First-principles data

compound, system, functional, remark, thermodynamic charge-state transition energy (+2/0) measured from the valence band top of amorphous ZrO2 [eV]
O vacancy near the amorphous ZrO2/amorphous Al2O3 interface, "a-ZrO2 side, 5.4 Å from interface 1, site with 3 Zr nearest neighbors", HISS, one site in one model; a lower structure may be missing; the same calculation in HSE06 missed its lab check, 4.72